DFT results

tetragonal Ti8N5 (P-4m2, No. 115), +0.75% biaxial strain in the (100) plane / DFT-PBEsol / mean atomic volume 11.4 Å3/atom
orthorhombic MgMn2V2O8 (Amm2, No. 38) / PBE+U / length of lattice vector a 6.503 Å / b-axis length 5.838 Å / c-axis length 8.910 Å
monoclinic HfZrO4 (Pc, No. 7) / PET-OMat-S (machine-learned potential) / mean atomic volume 11.4 Å3/atom
orthorhombic ScAlN2 (Pna21, No. 33) / PET-OMat-S (machine-learned potential) / formation energy from the elements -1.56 eV per atom